MgIr6P4 (space group P-6m2) | r2SCAN | L* value 74 | CIE a* -5 | b* 1 | CIELAB chroma 5
Sc$_5$S$_2$ (space group C2/c, No. 15) | r2SCAN | L* value 73 | CIE a* -1 | b* 6 | CIELAB chroma 6
Ca$_2$Zn$_3$Ga$_4$Sn (space group P$\bar{4}$m2, No. 115) | r2SCAN | L* value 81 | CIE a* 0.00 | b* -4 | CIELAB chroma 4
TaNi$_6$Cu$_5$ (space group P2/m, No. 10) | r2SCAN | L* value 84 | CIE a* 0.00 | b* 5 | CIELAB chroma 5
PdAu2Al2 (space group Cmc21) | r2SCAN | L* value 80 | CIE a* 0.00 | b* 0.00 | CIELAB chroma 0.00
protactinium mononitride (PaN) (space group Fm$\bar{3}$m, No. 225) | r2SCAN | L* value 75 | CIE a* 4 | b* 27 | CIELAB chroma 27
MnBe2 (space group P63/mmc) | r2SCAN | L* value 77 | CIE a* 1 | b* 2 | CIELAB chroma 2
BaAgSi (space group P2$_1$3, No. 198) | r2SCAN | L* value 75 | CIE a* -4 | b* -1 | CIELAB chroma 4
Sc$_4$InC$_2$Bi (space group P$\bar{6}$m2, No. 187) | r2SCAN | L* value 75 | CIE a* -2 | b* 8 | CIELAB chroma 8
MgAuGa$_5$ (space group P4/mmm, No. 123) | r2SCAN | L* value 90 | CIE a* 1 | b* -3 | CIELAB chroma 3
Zr$_3$InN (space group Cmcm, No. 63) | r2SCAN | L* value 75 | CIE a* 1 | b* 3 | CIELAB chroma 3
TiV$_2$Cr (space group P4/mmm, No. 123) | r2SCAN | L* value 77 | CIE a* -1 | b* -3 | CIELAB chroma 3
RhPdSb (space group P4/nmm, No. 129) | r2SCAN | L* value 81 | CIE a* 0.00 | b* 7 | CIELAB chroma 7
BaRhIn$_6$ (space group P4/mmm, No. 123) | r2SCAN | L* value 81 | CIE a* 0.00 | b* -2 | CIELAB chroma 2
BiNiTe (space group P3m1, No. 156) | r2SCAN+rVV10 | L* value 83 | CIE a* -5 | b* 3 | CIELAB chroma 5
LaNi$_2$Al$_2$ (space group Fddd, No. 70) | r2SCAN | L* value 75 | CIE a* 3 | b* 1 | CIELAB chroma 3
AgZr3N (space group Pm-3m, No. 221) | r2SCAN | L* value 76 | CIE a* -3 | b* -2 | CIELAB chroma 4
La$_3$NiSn$_7$ (space group Amm2, No. 38) | r2SCAN | L* value 80 | CIE a* 0.00 | b* -1 | CIELAB chroma 1
LaSc3Cu8 (space group P3m1) | r2SCAN | L* value 80 | CIE a* 0.00 | b* 10 | CIELAB chroma 10
Mg$_2$In$_6$Ga (space group C2/m, No. 12) | r2SCAN | L* value 96 | CIE a* 0.00 | b* 0.00 | CIELAB chroma 0.00
RhAu$_3$Zn$_4$ (space group P4/mmm, No. 123) | r2SCAN | L* value 87 | CIE a* 0.00 | b* 11 | CIELAB chroma 11
Ca$_4$Ag$_3$Bi$_8$ (space group P$\bar{4}$m2, No. 115) | r2SCAN+rVV10 | L* value 80 | CIE a* 12 | b* 21 | CIELAB chroma 24
NbRhIrGa (space group I$\bar{4}$m2, No. 119) | r2SCAN | L* value 78 | CIE a* 0.00 | b* -3 | CIELAB chroma 3
MnNi$_2$Cu (space group P4/mmm, No. 123) | r2SCAN | L* value 77 | CIE a* 3 | b* 1 | CIELAB chroma 3